| crystal | space group | case | method | remark | ΔHf [eV atom⁻¹] |
|---|---|---|---|---|---|
| monoclinic ordered InP0.375As0.625 | Pm | - | r²SCAN | - | -0.4 |
| SnGeS2 | Cc | - | PBEsol | doubtful: it includes the strain energy of another functional's geometry | -0.4 |
| cubic Li2CuAs | Fm-3m | - | PET-MAD-S 1.6 (machine-learned potential) | - | -0.4 |
| ZrSSe | - | free-standing 2D crystal | r²SCAN | - | -1.7 |